{"formula": "AsTeSe", "sg": "C2/m", "xc": "r2SCAN+rVV10", "field gradient Vzz (Se) [×10²¹ V/m²]": 29.4, "field gradient's asymmetry (Se)": 0.05}
{"formula": "K3LaTh2Te6", "sg": "C2/m", "xc": "r2SCAN+rVV10", "resistivity times mean free path along worst axis [×10⁻¹⁶ Ω m²]": 111}
{"formula": "BaFe2(P2O7)F2", "sg": "Pmmn", "xc": "r2SCAN+U", "electrons per atom (filled shells, O 2p)": 5.1, "band centre from the valence band top (filled shells, O 2p) [eV]": -4.82, "electrons per atom (filled shells, F 2p)": 5.8, "band centre from the valence band top (filled shells, F 2p) [eV]": -4.12}
{"formula": "MgCuSi2P4", "sg": "I-4", "xc": "r²SCAN", "states at the Fermi level [per eV per atom]": 0.60}
{"formula": "Hf2NbC3", "sg": "Immm", "xc": "r²SCAN", "bulk modulus [GPa]": 269}
{"formula": "Cs₂LiIn₃F₁₂", "sg": "R3̄m", "xc": "r²SCAN", "electron mass (in the ab plane) [m_e]": 0.60, "electron mass (along c) [m_e]": 0.63}
{"formula": "CaLaAl", "sg": "P6₃/mmc", "xc": "r²SCAN", "electrons per atom (filled shells, La 5d)": 2.6, "band centre from the Fermi level (filled shells, La 5d) [eV]": -1.29, "electrons per atom (filled shells, La 4f)": 0.1, "band centre from the Fermi level (filled shells, La 4f) [eV]": -0.75, "electrons per atom (filled shells, Al 3p)": 2.6, "band centre from the Fermi level (filled shells, Al 3p) [eV]": -1.08}
{"formula": "Sc2AlCrS6", "sg": "R3", "xc": "r²SCAN", "energy above hull [meV/atom]": 94, "cohesive energy [eV/atom]": 4.87, "density [g/cm³]": 3.14}
{"formula": "CaSbF₆", "sg": "R3̄", "xc": "r²SCAN", "electron density of states mass [m_e]": 3.7, "effective density of conduction states at 300 K [per cm³]": 1.8e+20, "distance to the next conduction band of its spin [eV]": 4.20, "hole mass [m_e]": 18, "hole density of states mass [m_e]": 18, "effective density of valence states at 300 K [per cm³]": 1.9e+21}
{"formula": "Ta₃Mo₂Ir", "sg": "P4/mmm", "xc": "r²SCAN", "plasma frequency [eV]": 4.31, "rms Fermi velocity [×10⁵ m/s]": 4.10, "resistivity times mean free path [×10⁻¹⁶ Ω m²]": 12.7, "lowest plasma frequency [eV]": 3.75, "highest plasma frequency [eV]": 4.56, "resistivity times mean free path along best axis [×10⁻¹⁶ Ω m²]": 11.6}
{"formula": "Cs₂TiO(P₂O₇)", "sg": "P2₁2₁2₁", "xc": "r2SCAN+SOC", "r2SCAN gap with the coupling [eV]": 4.07}
{"formula": "BaPbO₃", "sg": "Imma", "xc": "r2SCAN shifted to the HSE06 gap", "calculated onset above band gap [eV]": 0.55, "onset of direct absorption at 10 per μm [eV]": 1.49, "direct absorption at 589 nm [per μm]": 13, "efficiency of an ideal solar cell 0.5 μm thick by direct absorption [%]": 10.1}
{"formula": "HfFeH₃", "sg": "Cmcm", "xc": "HSE", "calculated least direct gap [eV]": 1.31, "calculated band gap with spin-orbit coupling [eV]": 0.91}
{"formula": "Ti₃NbIn₂", "sg": "Cmmm", "xc": "r²SCAN", "nearest neighbours (Ti–Nb) [Å]": 2.76, "nearest neighbours (Ti–In) [Å]": 2.86}
{"formula": "La₃PtGe₂", "sg": "Pnma", "xc": "r²SCAN", "net spin moment (with spin-orbit coupling) [μB per formula unit]": 0.89}
{"formula": "In2Sn2Se5", "sg": "C2/m", "xc": "r2SCAN+rVV10", "elastic constant (C44) [GPa]": 1.2, "elastic constant (C55) [GPa]": 11.1, "elastic constant (C66) [GPa]": 12.7, "elastic constant (C15) [GPa]": -11.5, "elastic constant (C25) [GPa]": -9.0, "elastic constant (C35) [GPa]": -16.8}
{"formula": "AuInO₂", "sg": "P6₃/mmc", "xc": "HSE", "calculated band gap [eV]": 1.06}
{"formula": "VPd₉Bi₂", "sg": "P4/mmm", "xc": "r²SCAN", "states at the Fermi level per eV per atom of its element (V 3d)": 2.03, "states at the Fermi level per eV per atom of its element (Pd 4d)": 0.42, "states at the Fermi level per eV per atom of its element (Bi 6s)": 0.038, "states at the Fermi level per eV per atom of its element (Bi 6p)": 0.80}
{"formula": "YCoGe2", "sg": "Immm", "xc": "r²SCAN", "plasma frequency [eV]": 2.81, "rms Fermi velocity [×10⁵ m/s]": 3.95, "resistivity times mean free path [×10⁻¹⁶ Ω m²]": 25.9, "lowest plasma frequency [eV]": 1.57, "highest plasma frequency [eV]": 4.20, "resistivity times mean free path along best axis [×10⁻¹⁶ Ω m²]": 11.9}
{"formula": "La₄IrPd₂", "sg": "C2/m", "xc": "r²SCAN", "interband ε2 (0.5 eV)": 63, "interband ε2 (0.75 eV)": 35, "interband ε2 (1 eV)": 28, "interband ε2 (1.25 eV)": 22, "interband ε2 (1.5 eV)": 21, "interband ε2 (2 eV)": 16}
{"formula": "AuZnGa", "sg": "F4̄3m", "xc": "r²SCAN", "formation energy [eV/atom]": -0.21}
{"formula": "Zr2Co3Ge", "sg": "R-3m", "xc": "r²SCAN", "absorption of a small sphere in water (400 to 700 nm) [μm²/μm³]": 13, "absorption of a small sphere in water (700 to 1350 nm) [μm²/μm³]": 4.3}
{"formula": "Rb3KCu2F9", "sg": "P-3m1", "xc": "r2SCAN shifted to the HSE06 gap", "onset of direct absorption at 10 per μm [eV]": 1.00, "efficiency of an ideal solar cell 0.5 μm thick by direct absorption [%]": 18.5}
{"formula": "RuIrGa2", "sg": "P4/mmm", "xc": "r²SCAN", "permittivity at 633 nm (ε1)": 2.7, "permittivity at 633 nm (ε2)": 11}